First-principles data

When MnCo3C (space group Pm-3m) (transition: Curie) is calculated with r2SCAN linear response, Monte Carlo, the Curie point from linear-response theory is 888 K.
We ran DFT (PBE) on ZrVGe (space group I4/mmm) and found that its mass density is 6.98 g/cm3, its energy relative to competing phases is 10 meV per atom, its atomization energy per atom is 5.77 eV per atom and its density of states at the Fermi energy is 0.55 per eV per atom.